lanthanum ruthenium iridium boride (LaRuIrB2) in I-4m2, constrained to the LaRuCoB2 lattice by PBEsol -> density of states within about 0.2 eV of the Fermi level 0.485 states/eV per atom, Drude plasma energy (mean over directions) 4.638 eV, Drude plasma energy (in the basal plane) 4.718 eV, Drude plasma energy (along c) 4.474 eV, resistivity times mean free path, ρλ (mean over directions) 11.97 10⁻¹⁶ Ω m², resistivity times mean free path, ρλ (in the basal plane) 11.61 10⁻¹⁶ Ω m²
ordered Si0.125Ge0.875 in P-4m2 by PET-MAD-S 1.6 (machine-learned potential) -> lowest optical phonon at the zone centre (negative if imaginary) 67.50 cm⁻¹